DFT results

HSE gives TlNbCl6 (No. 148) a computed band gap of 3.11 eV.
r²SCAN gives lanthanum metaphosphate (No. 15) a formation energy of -2.73 eV atom⁻¹.
r²SCAN gives ZrNbTc (No. 107) a r2SCAN electron-phonon resistivity at 300 K in the lowest-resistivity direction of 9.51 μΩ cm.
DD-r²SCANH with spin-orbit coupling gives barium thiocyanate (No. 12) an excess of the smallest direct bandgap over the fundamental bandgap at the DD-r2SCANH level of 0.05 eV.